crystal & symmetry & case & theory & remark & result & measured \\
\hline
Nb2SeO6 & Imm2 & - & r2SCAN+rVV10 & - & formation energy -2.2 eV per atom & - \\
MgAuSb & F-43m, cubic & - & r2SCAN+rVV10 & - & bulk modulus 83 GPa & - \\
LiAt & P63/mmc & - & the RPA on a second structure type (on r2SCAN's orbitals) & - & relative energy of the rock-salt form by the RPA 18 meV per atom; absolute RPA energy difference from the rock-salt form 18 meV per atom & - \\
Bi2UO6 & Immm & (110) surface & r2SCAN meta-GGA & perhaps lowered by a distortion & surface energy 0.4 J/m² & - \\
Cu3HfO5 & P-1 & - & r2SCAN+U & - & density 7.67 g/cm³; energy above competing phases 78 meV/atom & - \\
Pd$_6$SnGeSb & P-6, hexagonal & - & r2SCAN meta-GGA & - & volume 16 Å³ per atom & - \\
BiTiSiO$_5$ & P-1, triclinic & - & r2SCAN+U+rVV10 & - & volume 14 Å³ per atom & - \\
LaTaCuSi & C2/m & - & r2SCAN meta-GGA & - & density 8.29 g/cm³; energy above competing phases 82 meV/atom; cohesive energy 5.56 eV/atom; states at Fermi level 0.61 per eV per atom & - \\
nickeline (nickel arsenide) & - & - & r2SCAN+rVV10 & - & magnetic moment 0.0 μB per atom & - \\
orthorhombic aluminum tungstate & - & - & r2SCAN+U & - & volume 15 Å³ per atom & - \\
Zr$_3$V$_5$Bi & Ama2, orthorhombic & - & r2SCAN meta-GGA & - & formation energy -0.1 eV per atom & - \\
magnesium metasilicate & Fmmm, orthorhombic & - & r2SCAN meta-GGA & - & computed least direct gap 5.09 eV & MgSiO3 (enstatite, Pbca): band gap 8.8 eV (300 K, normal-incidence specular reflectance) \\
SrY$_2$NiO$_5$ & Pna2$_1$, orthorhombic & - & r2SCAN+U & - & formation energy -3.1 eV per atom & - \\
AgTiO2 & C2/m & - & r2SCAN+U & - & volume 13 Å³ per atom & - \\
BaBe$_5$P$_4$ & P-1, triclinic & - & r2SCAN meta-GGA & - & formation energy -0.6 eV per atom & - \\
La2CdIn & Fm-3m & - & r2SCAN meta-GGA & - & magnetic moment 0.2 μB per atom & - \\
Ti$_6$Cr$_6$SnGe$_5$ & P-6, hexagonal & - & PBEsol+DMFT at 600 K with a fixed double counting & - & magnetic ions' share of the states at the poorer edge of the gap by DMFT, taken as 0 if there is no gap or a wide band sets it 0.00 % & - \\
Tc$_3$Mn$_2$C & P4$_1$32, cubic & - & r2SCAN meta-GGA & - & density 9.20 g/cm³; energy above competing phases -30 meV/atom; cohesive energy 5.56 eV/atom; states at Fermi level 0.67 per eV per atom & - \\
GaSiBO$_5$ & P2$_1$/c, monoclinic & - & r2SCAN meta-GGA & - & formation energy -2.5 eV per atom & - \\
MnO3 & R-3c & double counting: fixed, bands: pbesol, kelvin: 600 & PBEsol+DMFT at 600 K with a fixed double counting, paramagnetic & - & paramagnet's gap by DMFT 0.0 eV; mass enhancement by DMFT 2.22; electronic heat capacity coefficient γ by DMFT, per formula unit 30.5 mJ/(mol K²); paramagnet's largest lasting local moment along one axis by DMFT 1.03 μB; largest instantaneous local moment along one axis by DMFT 2.13 μB & - \\
CaY$_3$Co$_4$C$_4$ & P-42m, tetragonal & double counting: fixed, bands: r2scan, kelvin: 600 & r2SCAN+DMFT at 600 K with a fixed double counting, paramagnetic & - & paramagnet's gap by DMFT 0.0 eV; paramagnet's largest lasting local moment along one axis by DMFT 0.58 μB; largest instantaneous local moment along one axis by DMFT 1.48 μB & - \\
Sc$_2$TiMn & Fm-3m, cubic & - & r2SCAN meta-GGA & - & density 3.93 g/cm³; cohesive energy 3.99 eV/atom; states at Fermi level 1.643 per eV per atom & - \\
FeIr & P6$_3$/mmc, hexagonal & - & r2SCAN meta-GGA & - & formation energy -0.1 eV per atom & - \\
CuMgV$_2$O$_6$ & Pna2$_1$, orthorhombic & - & r2SCAN+U & - & density 4.58 g/cm³; energy above competing phases 28 meV/atom & - \\
Zn$_3$HfO$_5$ & Pca2$_1$, orthorhombic & - & r2SCAN meta-GGA & - & density 7.32 g/cm³; energy above competing phases 37 meV/atom; cohesive energy 5.10 eV/atom & - \\
Ba$_3$Ir$_2$O$_9$ & R-3m, rhombohedral & - & r2SCAN meta-GGA & - & gain of a spin spiral over the lowest collinear order 0.0 meV per magnetic atom; twist of the spin spiral 0 ° per nm; angle from collinear of the spiral's nearest spins that turn 0.00 ° & - \\
Bi$_2$TeSe$_6$ & C2/m, monoclinic & - & r2SCAN+rVV10 & - & magnetic moment 0.0 μB per atom & - \\
LaMg$_3$InAs$_4$ & P3m1, trigonal & - & r2SCAN+rVV10 & - & volume 26 Å³ per atom & - \\
V2Ni & P4/nmm & - & r2SCAN meta-GGA & - & formation energy -0.1 eV per atom & - \\
La$_2$YRhO$_6$ & C2/c, monoclinic & - & PET-MAD, harmonic, on a structure that the potential relaxed and DFT didn't & - & lowest optical phonon at Γ (negative if imaginary) by a learned potential 75 cm⁻¹; highest phonon at Γ without the LO shift by a learned potential 586 cm⁻¹; lowest phonon among the waves that double the cell (negative if imaginary) by a learned potential 50 cm⁻¹; most imaginary phonon (negative, or 0 if there is none) by a learned potential 0 cm⁻¹; top of the phonon spectrum by a learned potential 609 cm⁻¹; mean phonon frequency by a learned potential 293 cm⁻¹ & - \\
HgNi$_6$O$_7$ & P-3m1, trigonal & - & r2SCAN+U & - & density 7.82 g/cm³; energy above competing phases 18 meV/atom & - \\
Li8Mn3GeO9 & P31m & - & r2SCAN+U, by a search for non-collinear orders & - & net moment with spins free to turn 0.00 μB per formula unit & - \\